Calculated properties

compound & space group & system & theory & remark & result \\
\hline
a-InGaZnO₄ model prepared by cooling at 3 K/ps & - & O atom (bonded to 1 In, 1 Ga and 1 Zn at 1.81 to 2.09 Å), defect-free, quenched sample 5 & r2SCAN & such values missed their lab check; a learned potential made the glass & ¹⁷O C_Q 5.03 MHz; asymmetry parameter η of the electric field gradient tensor 0.14 \\
polar orthorhombic (Pca21) HfO2 with Al on 12.5% of the cation sites and compensating vacancies on 3.12% of the O sites, with the dopants clustered on neighbouring sites & - & stress-free, Hf28Al4O62 cell & r2SCAN & - & mean static k value at fixed strain 20.5; clamped static relative permittivity along a (long axis) 17.8; static dielectric constant along b at fixed strain 21.9; ε_c at fixed strain (static, polar axis) 21.8 \\
tetragonal TiAl₃ & I4/mmm, #139 & (110)-oriented surface, D022 structure, 16.2 Å slab, relaxed in the 1×1 cell, cut between atomic planes 1.35 Å apart, with Al outermost on one side and Ti and Al on the other & r2SCAN & may depend on the slab's thickness; r2SCAN probably overstates the clean faces' magnetism & E_vac − E_F (on the side cut with Al outermost) 4.3 eV; E_vac − E_F (on the side cut with Ti and Al outermost) 4.5 eV \\
hexagonal SiC & P6₃mc, #186 & In dopant on the Si sublattice at the C core of the 90° Shockley partial on the basal plane, 4H polytype, Burgers vector 1/3⟨1-100⟩, line along ⟨11-20⟩, glide plane (0001), core structure: glide set, with the double-period reconstruction, one defect per 12.3 Å of line & r2SCAN & this method missed its lab check in Si & dislocation binding energy for a Fermi level 0.48 eV above the valence band maximum, positive if attractive 1.17 eV; dislocation binding energy for a Fermi level 2.4 eV above the valence band maximum, positive if attractive 1.17 eV \\
second intermediate in the aqueous cleavage of the Si-Si bond of Si(SiH3)(SnH3)(OH)-SiH3 (a cluster model of SiGeSn) by F⁻ & - & 3 further explicit waters, etchant at 1 mol/L, associative path; at this point: with the bond broken and a new group on the center & B3LYP-D4/C-PCM & - & distance between the central Si and the leaving Si 4.091 Å; interatomic distance between Si and F in the new bond 1.647 Å; angle of the new bond relative to the bond to the leaving group 104 ° \\
the aqueous cleavage of the Si-F bond of Si(OSiH3)3-F (a cluster model of fluorinated SiO2) by water (helped by H3PO4) & - & 3 further explicit waters, etchant at 1 mol/L, associative path & PBE0-D3(BJ)/SMD//B3LYP-D4 & this method missed its lab check; in ωB97M-V/SMD it lies below a neighboring minimum, so is no barrier from that side & G_rel of the 2nd TS (H transfer, 25 °C, reference: reactants at infinite separation) 52.7 kJ mol⁻¹ \\
amorphous multicomponent oxide with In, Ga and Zn cations in a mole ratio of 5:1:3 & - & In atom (neighbours O at 2.04, 2.06, 2.13, 2.15 and 2.27 Å; nearest metal In at 3.17 Å; 2.32 Å from the defect) at interstitial H (charge +1; as a hydroxyl; nearest metals In at 2.3 Å, In at 2.5 Å, In at 2.6 Å, Ga at 2.6 Å and In at 3.2 Å) & r2SCAN & not checked against measurements; a learned potential made the glass; without the cell's charged background, about 0.2 eV higher per unit of positive charge; with the core hole its sign may differ & initial-state indium 1s core-electron binding energy minus its mean value in the film without defects 0.29 eV; In 1s BE shift (initial state only, same atom, defective minus pristine) 0.43 eV \\
m-HfO₂ & - & vacancy–La complex (VO–LaHf), charge +2, spin 1/2, on the O site with 3 Hf at a mean 2.08 Å, about C1 symmetry, nucleus: Hf with 7 O at 2.04 to 2.21 Å, 2.19 Å from the atom with the most spin & r²SCAN on HSE06 geometries & - & site spin magnetisation (Voronoi-cell integration) -0.011 electrons \\
gaseous WCl2Br3 & - & name: tribromodichlorotungsten & ωB97X-D3(BJ) & - & min. Hirshfeld spin on one Cl atom -0.01; maximum Hirshfeld net spin (α − β) at any one chlorine centre 0.08; min. Hirshfeld spin on one Br atom 0.04; maximum Hirshfeld net spin (α − β) at any one bromine centre 0.08 \\
substrate-free ZrO₂ film with a thickness of 5 cation layers, cut parallel to the (111) plane of the polar Pca21 crystal & - & polar axis c, with 1 × (F⁻ added on the positive face and H⁺ added on the negative face) per 46 Å² cell & r²SCAN+rVV10 & not checked against measurements & mean bond length of F bound to 1 cation (at the polarization's positive face) 1.97 Å; mean Bader charge of F bound to 1 cation (at the polarization's positive face) -0.74 e; ⟨M–O⟩ bond length of 2-coordinated O at the positive polar (P⁺) termination 2.00 Å; mean Bader charge of 2-coordinate oxygen at the positively polarised face -1.25 e; ⟨M–O⟩ bond length of 3-coordinated O at the positive polar (P⁺) termination 2.18 Å; mean Bader charge of 3-coordinate oxygen at the positively polarised face -1.33 e \\
silicon (space group Fd-3m) substitutionally doped with indium to 7.7×10²⁰ atoms/cm³ (1.56 atomic percent) & - & periodic array of neutral dopants, at the undoped r2SCAN lattice, no spin-orbit coupling & r2SCAN & not checked against measurements & depth of the Fermi level below the VBM 0.231 eV; E_C − E_F 0.864 eV \\
3-atom Sb cluster on H-passivated Si(111) with one H per surface Si atom & - & - & r²SCAN+rVV10 & this method missed its lab check; reactions weren't searched for, so a lower one may exist & energy of the surface-bond-breaking configuration relative to the lowest-energy intact configuration -0.86 eV \\